Within DFT (PBEsol), Mg6TeS4Se (space group Cm) is found to have an electron effective mass of 0.22 electron masses. Within DFT (r2SCAN), Mg4Cd3O7 (space group I4/mmm) is found to have an electron effective mass of 0.36 electron masses. Within LDA (VWN), KSnSb (space group R3m) (remark: doubtful: the gap is so narrow that the bands may be inverted) is found to have an electron effective mass of 0.09 electron masses. Within hybrid DFT (HSE06), ordered Ga0.5Al0.5As0.5Sb0.5 (space group P3m1) is found to have an electron effective mass of 0.08 electron masses. MgYNO (space group P4/mmm) was studied in DFT (r2SCAN), where its electron effective mass equals 0.30 electron masses. HfTeSe2S2 (space group P-1) was studied in r2SCAN+D3(BJ) (remark: doubtful), where its electron effective mass equals 0.18 electron masses. CsAgO2 (space group Pmmm) was studied in DFT-LDA, where its electron effective mass equals 0.69 electron masses. Cd3PbTe4 (space group Pmm2) was studied in DFT (PBEsol), where its electron effective mass equals 0.24 electron masses. LiAgGa2Te4 (space group I-4) was studied in r2SCAN+SOC, where its electron effective mass equals 0.15 electron masses. ordered In0.25Al0.75Sb0.5As0.5 (space group R3m) was studied in DFT (PBEsol) (remark: doubtful: the gap is so narrow that the bands may be inverted), where its electron effective mass equals 0.04 electron masses. Within DFT (PBEsol), LaAuS2O (space group P2_1) (remark: doubtful) is found to have an electron effective mass of 1.50 electron masses. GaB4P4Sb (space group I-4) was studied in MS0, where its electron effective mass equals 0.32 electron masses. YGaSe3 (space group R3m) was studied in HSE06+D3(BJ), where its electron effective mass equals 0.17 electron masses. Within DFT-LDA, BeCd2STe2 (space group I-4m2) is found to have an electron effective mass of 0.13 electron masses. Within DFT-LDA, ordered Hg0.25Mg0.75Te0.5Se0.5 (space group Amm2) is found to have an electron effective mass of 0.10 electron masses. Within OFR2, SnPb3S8 (space group R-3) (remark: doubtful: the gap is so narrow that the bands may be inverted) is found to have an electron effective mass of 0.72 electron masses.